First-principles data

| Formula | Case | Theory | Remark | Result |
|---|---|---|---|---|
| α-cristobalite SiO2(101) at a hydroxyl coverage of 4.9 nm⁻² (one OH per silanol Si) | reaction B-O-H* + TiCl4 → B-O-TiCl3* + HCl (next cycle's ligand exchange; following O-H* + BCl3 → O-BCl2* + HCl and then O-BCl2* + H2O → O-BCl(OH)* + HCl and then O-BCl(OH)* + H2O → O-B(OH)2* + HCl; the grafted B is bonded to one O of the surface), simulation cell of area 1.63 nm² | rev-vdW-DF2//r²SCAN+rVV10 | not checked against measurements | energy of adsorption of the unreacted species (exothermic taken as negative) -0.52 eV; E(separated products) − E(separated reactants) 0.30 eV; ΔE_rxn (separated reactants → separated products, best site found) 0.05 eV; energy change on going from infinitely separated reactants to surface-bound products, before any desorb -0.03 eV; gaseous product desorption energy 0.33 eV |
| Ge(111) with a single hydrogen atom chemisorbed on each first-layer germanium atom | etch step (*Ge)GeF3 + HCl(g) → *GeH + GeClF3(g) (HCl breaking the last Ge-Ge back bond; once the site has reacted with 2 HF), in-plane cell area of 1.25 nm² | RPBE//r²SCAN+rVV10 | not checked against measurements | adsorption energy of the pre-reaction complex (negative if exothermic) 0.01 eV |